DFT results

| formula | space group | system | theory | remark | surface energy [J/m²] |
|---|---|---|---|---|---|
| Al3 Ga1 La1 (100) | I4mm, no. 107 | 8.5 Å thick | DFT-PBEsol | - | 1.1 |
| Mo4 Si3 V1 (101) | I4/mcm, no. 140 | 10.7 Å thick | SevenNet-l3i5 (machine-learned potential) | - | 2.3 |
| Ga1 Mg1 (100) | Cmcm, no. 63 | 9.8 Å thick | PET-MAD-S 1.6 (machine-learned potential) | - | 0.9 |
| Cd2 Hg1 Mg1 Te4 (11-20) | R3m, no. 160 | 11.5 Å thick | hybrid DFT (HSE06) | - | 0.2 |
| Al1 Ca1 Ga1 Ir1 (11-20) | R3m, no. 160 | 4.3 Å thick | DFT-PBEsol | - | 1.2 |
| Co3 Mo2 Si4 (010) | Imm2, no. 44 | 5.8 Å thick | DFT (r2SCAN) | - | 2.6 |
| Ru5PdGa6 | Immm | (001) surface, 12.7 Å film | PET-OMat-S (machine-learned potential) | - | 1.6 |
| As3 Cu1 Ge2 (010) | Imm2, no. 44 | 5.9 Å thick | PET-OMAD-S (machine-learned potential) | - | 0.7 |
| Cu1 Ga3 Sc2 (11-20) | P3m1, no. 156 | 4.2 Å thick | HISS | doubtful: it includes the strain energy of another functional's geometry | 1.5 |
| Ba1 Si2 (10-11) | P6/mmm, no. 191 | 17.3 Å thick | DFT (r2SCAN) | doubtful: the reference from which the result counts may be unsound | 0.3 |
| La2Ni2Sn | P4/mbm | (100) surface, 11.2 Å film | hybrid DFT (HSE06) | doubtful: it includes the strain energy of another functional's geometry | 1.1 |
| Ba2 Bi1 Li2 Sb1 (11-20) | P-6m2, no. 187 | 12.3 Å thick | DFT (r2SCAN) | - | 0.7 |